Computed values

[DFT-r2SCAN] Mg2TaN3 in C2/m: mh* (harmonic average over directions) = 0.518 m₀
[rev-vdW-DF2] HfSeHBr in R3m: mh* (harmonic average over directions) = 0.692 m₀
[DFT-r2SCAN] Ca3TaN3 in Cmcm (remark: doubtful): mh* (harmonic average over directions) = 0.534 m₀
[r²SCAN+rVV10+SOC] WSTe in R3m, sheet, 4 layers: mh* (harmonic average over directions) = 0.495 m₀
[DFT-PBEsol] wurtz-stannite Ag2ZnSiS4: mh* (harmonic average over directions) = 1.082 m₀, GH = 22.33 GPa, polycrystalline Young's modulus (Hill) = 60.65 GPa, νH = 0.358, polycrystalline longitudinal elastic wave velocity vl = 4.731 km/s
[r²SCAN+rVV10] Pb4O2SBr2 in C2/m, free-standing 2D crystal, 2L: mh* (harmonic average over directions) = 1.087 m₀
[DFT-PBEsol] Zr4Pd4SnGeSi2 in Pm: mh* (harmonic average over directions) = 0.576 m₀
[DFT-r2SCAN] Ir2BiAsS2 in P2_1: mh* (harmonic average over directions) = 0.466 m₀, GH = 93.45 GPa, polycrystalline Young's modulus (Hill) = 232.7 GPa, enthalpy of mixing ΔH_mix from the P213 end members IrBiS and IrAsS = 65.13 meV per atom, νH = 0.245, polycrystalline longitudinal elastic wave velocity vl = 4.975 km/s
[DFT-PBEsol] InGaAlP3 in Cc: mh* (harmonic average over directions) = 0.242 m₀, GH = 42.53 GPa, polycrystalline Young's modulus (Hill) = 108.2 GPa, νH = 0.272, calculated Vickers hardness (empirical relation) = 6.422 GPa
[DFT-r2SCAN] BeCdSnSiP4 in I-4: mh* (harmonic average over directions) = 0.263 m₀, GH = 46.09 GPa, polycrystalline Young's modulus (Hill) = 116.0 GPa, stiffness matrix element C11 = 120.2 GPa, stiffness matrix element C12 = 56.50 GPa, stiffness matrix element C13 = 59.06 GPa
[r²SCAN+D4] LaSbO4 in C2/c (remark: doubtful): mh* (harmonic average over directions) = 1.945 m₀
[LMBJ] melilite-type Sr2MgSi2O7 (remark: doubtful): mh* (harmonic average over directions) = 4.445 m₀
[DFT-r2SCAN] Ti3Fe2Ru4Si3 in Imm2: mh* (harmonic average over directions) = 0.280 m₀, GH = 148.7 GPa, polycrystalline Young's modulus (Hill) = 374.1 GPa, enthalpy of mixing ΔH_mix from the Fm-3m end members TiFe2Si and TiRu2Si = 32.20 meV per atom, νH = 0.258, polycrystalline longitudinal elastic wave velocity vl = 7.486 km/s
[rVV10] AlSiTe in R-3m: mh* (harmonic average over directions) = 0.280 m₀
[N12] Cu4Si2SeS5 in Cm: mh* (harmonic average over directions) = 0.839 m₀
[WC] HgMg2ZnTe4 in Pmm2: mh* (harmonic average over directions) = 0.262 m₀, enthalpy of mixing ΔH_mix from the Pmm2 end members HgZn3Te4 and HgMg3Te4 = 7.026 meV per atom
[DFT-PBEsol] SnLa2PbO6 in R3 (remark: doubtful): mh* (harmonic average over directions) = 2.760 m₀
[vdW-DF2] SrSbO2Cl in Cmcm: mh* (harmonic average over directions) = 2.629 m₀
[DFT (LDA)] ZnSiO3 in R3c: mh* (harmonic average over directions) = 1.971 m₀
[DFT-r2SCAN] Hg2Zn8S2Te5Se3 in C2: mh* (harmonic average over directions) = 0.241 m₀, median of the energy distribution of optical transitions = 4.889 eV, enthalpy of mixing ΔH_mix from the I-4m2 end members HgZn4SSe4 and HgZn4STe4 = 12.61 meV per atom
[rVV10] Re2SSe3 in P-1: mh* (harmonic average over directions) = 1.026 m₀, GH = 31.01 GPa, polycrystalline Young's modulus (Hill) = 78.05 GPa, νH = 0.259
[DFT-PBEsol] RbLiH2Cl4 in I222: mh* (harmonic average over directions) = 1.615 m₀, GH = 6.42 GPa, polycrystalline Young's modulus (Hill) = 16.77 GPa, νH = 0.305, polycrystalline longitudinal elastic wave velocity vl = 3.230 km/s, transverse wave speed cT in a polycrystalline solid = 1.709 km/s
[DFT-HSE06] K5LiSbAs in R3m (remark: doubtful): mh* (harmonic average over directions) = 1.199 m₀
[r²SCAN+rVV10] CoO8Cl2 in R-3, free-standing 2D crystal, 2L: mh* (harmonic average over directions) = 4.896 m₀, largest local magnetic moment (spin contribution) = 2.660 μ_B
[DFT-PBEsol] AuAlS2 in C2/c: mh* (harmonic average over directions) = 0.409 m₀, GH = 37.70 GPa, polycrystalline Young's modulus (Hill) = 98.32 GPa, νH = 0.304, polycrystalline longitudinal elastic wave velocity vl = 4.559 km/s
[BEEF-vdW] Ba2Cu2Cd2S5 in C2/m: mh* (harmonic average over directions) = 0.663 m₀
[DFT (LDA)] HgSe in Pnma: mh* (harmonic average over directions) = 0.604 m₀; vs measured: HgSe (zinc blende, F-43m): hole mass 0.78 m_e (single value)
[SCAN] MgBeSi2As2P2 in C2: mh* (harmonic average over directions) = 0.326 m₀, enthalpy of mixing ΔH_mix from the I-4 end members MgBeSi2As4 and MgBeSi2P4 = 5.995 meV per atom
[DFT (LDA)] CaMgMo2O8 in P422 (remark: doubtful): mh* (harmonic average over directions) = 1.776 m₀
[DFT-r2SCAN] Ag2ZnIn2S5 in Cm: mh* (harmonic average over directions) = 0.766 m₀
[DFT-r2SCAN] Ca2V2O7 in C2/m (remark: doubtful): mh* (harmonic average over directions) = 3.788 m₀
[DFT-PBEsol] NaBa3SrTa3O12 in R-3m (remark: doubtful): mh* (harmonic average over directions) = 3.393 m₀